Simulation summary

crystal, symmetry, theory, remark, ΔH_mix relative to LiMgInO3 (Imm2) and LiMgGaO3 (Imm2) [meV per atom]
monoclinic GaInMg2Li2O6, "C2, No. 5", rev-vdW-DF2, doubtful: it includes the strain energy of another functional's geometry, 8.972